DFT results

TiSe5 [No. 63], (010) biaxial strain, ε = +1.2%
functional: PET-MAD-S 1.6+D3(BJ) (machine-learned potential)
strain-induced change in total energy: 2.346 meV/atom
average in-plane stress (tensile positive): 1.303 GPa

AlNb3N [No. 63]
functional: GGA-PBEsol
bulk modulus B: 208 GPa